formula & space group & case & method & computed energy gap [eV] \\
\hline
CaCu9Cd2 & P4/mbm & (100) surface, 8.3 Å film & DFT (LDA) & 0.00 \\
CsAuC2 & P4/mmm & - & optB88-vdW & 1.94 \\